At the transition-state theory on HSE06-D3(BJ)//r2SCAN+rVV10 level, the reaction [C5H7O2]* + Hf(MeCp)2Me2 → Me* + [C5H7O2]Hf(MeCp)2Me* (Hf(MeCp)2Me2 = dimethylbis(methylcyclopentadienyl)hafnium) at a full inhibitor layer of acetylacetone (enol) (bound by Hacac + OH* → C5H7O2* + H2O; 3.3 per nm²) on OH-terminated amorphous HfO<sub>2</sub> (6.7 OH nm⁻²) (1.19 nm² cell, gas at 10 Pa) (remark: not checked against measurements; from a constrained structure, not a true saddle; one patch of a glass that a learned potential made; the final products' energy is unknown; with estimated vibrations) shows a log10 of the net rate per site in s⁻¹, ignoring competing reactions (150 °C) of -31.0, a log10 of the net rate per site in s⁻¹, ignoring competing reactions (250 °C) of -25.7 and a log10 of the net rate per site in s⁻¹, ignoring competing reactions (350 °C) of -22.0. According to transition-state theory on rev-vdW-DF2//r2SCAN+rVV10, the reaction C12H28NSi* + H2 → SiMe2(nOct)(NMe2) + H* at a full inhibitor layer of (dimethylamino)dimethyl(octyl)silane (bound by SiMe2(nOct)(NMe2) → SiC12H28N* + ½ H2; 1.1 per nm²) on bare TiN(100) surface (1.78 nm² cell, gas at 10 Pa) (remark: r2SCAN+rVV10 missed its lab check on layers' densities and losses; crowded by its periodic images; the reference surface relaxed to a lower form) has a Arrhenius activation energy of the reaction from the adsorbed state (250 °C) of 0.60 eV, a log10 of the rate constant of the reaction from the adsorbed state in s⁻¹ (250 °C) of 5.9, a log10 of the reverse rate constant in s⁻¹ (250 °C) of 3.3 and a log10 of the reaction probability per collision (250 °C) of -10.0. At the optB88-vdW//r2SCAN+rVV10 level, MoCl5 adsorbed on low-cristobalite SiO<sub>2</sub>(101) carrying 4.9 surface-bound Cl per nm² (1.63 nm² cell) (remark: not checked against measurements) shows a molecular adsorption energy (negative if bound) of -0.53 eV. According to transition-state theory on optB88-vdW//r2SCAN+rVV10, the reaction Hf(NMe2)4 → Hf(NMe2)3* + NMe2* (Hf(NMe2)4 = tetrakis(dimethylamido)hafnium) at a full inhibitor layer of phenol (bound by phenol → C6H5O* + ½ H2; 2.5 per nm²), less one molecule per cell, on clean Ru(0001) (1.57 nm² cell, gas at 10 Pa) (remark: not checked against measurements; the inhibitors move aside, over an unknown barrier; with estimated vibrations) has a log10 of the rate constant of the reaction from the adsorbed state in s⁻¹ (250 °C) of 0.1. At the transition-state theory on optB88-vdW//r2SCAN+rVV10 level, the reaction [C4H9S]* + Si2Cl6 → Cl* + [C4H9S]Si(SiCl3)Cl2 at a full inhibitor layer of butanethiol (bound by BuSH → C4H9S* + ½ H2; 6.1 per nm²), less one molecule per cell, on bare W(110) (1.48 nm² cell, gas at 10 Pa) (remark: not checked against measurements; from a constrained structure, not a true saddle; the reference layer relaxed to a lower form; the top may be a constrained point on the way into the layer; with estimated vibrations) shows a log10 of the net rate per site in s⁻¹, ignoring competing reactions (250 °C) of -13.4, a log10 of the net rate per site in s⁻¹, ignoring competing reactions (400 °C) of -10.6 and a log10 of the net rate per site in s⁻¹, ignoring competing reactions (550 °C) of -8.8. At the transition-state theory on optB88-vdW//r2SCAN+rVV10 level, the reaction MoO2Cl2 → MoO2Cl* + Cl* at a full inhibitor layer of aniline (bound by aniline → C6H6N* + ½ H2; 3.7 per nm²), less one molecule per cell, on bare Cu(110) (1.08 nm² cell, gas at 10 Pa) (remark: not checked against measurements; an upper limit; with estimated vibrations) shows a log10 of the reaction probability per collision (400 °C) of -0.1.